Computed values

When a pair made of a Ge vacancy and an As dopant on a Ge site in argutite (GeO2) (charge -2, spin 1/2, about C1 symmetry, nucleus: Ge with 6 O at 1.87 to 1.92 Å, 1.92 Å from the atom with the most spin) is calculated with PBEsol on HSE06 geometries (remark: the isotropic part lacks core polarization), the a_iso(⁷³Ge) is 11.2 MHz and the anisotropic ⁷³Ge hyperfine coupling constant b (A∥ = a + 2b) is 0.19 MHz.

We ran DD-PBE0 on HSE06 geometries on Hg on Ge's site in diamond-cubic Ge (Fd-3m) (at the measured lattice, charge -1, spin 1/2, about Cs symmetry, nucleus: Ge with 4 Ge at 2.44 to 2.45 Å, 3.94 Å from the atom with the most spin) (remark: probably depends on the cell's size; sensitive to the k-mesh; the isotropic part lacks core polarization) and found that its a_iso(⁷³Ge) is -3.66 MHz and its anisotropic ⁷³Ge hyperfine coupling constant b (A∥ = a + 2b) is -1.38 MHz.